Computed values

Task: estimate the PET-OMat-S (machine-learned potential) result for Zr4Nb2C3N3 in P-3m1 (P-3m1 order with 33% unlike pairs).
Answer: formation energy -1.21 eV per atom

Task: estimate the r2SCAN result for TaSi3C4 in P3m1, #156 (+3% strain applied along the [11-20] axis).
Answer: lattice constant a 3.148 Å, lattice constant c 21.05 Å, density 5.661 g/cm³, mean distance to the nearest neighbour 1.928 Å, shortest distance from Si to its first shell of neighbours 1.890 Å and longest distance from Si to its first shell of neighbours 1.941 Å

Task: estimate the PBE result for CuAu-ordered Al0.5Ga0.5As (-3% (110) biaxial strain) (remark: doubtful).
Answer: mean electronic relative permittivity 11.61

Q: What does LAK give for ordered Sn0.5Ge0.5O2 in Pnc2, #30 (remark: doubtful)?
A: The hole mass (harmonic mean over directions) is 2.372 m_e.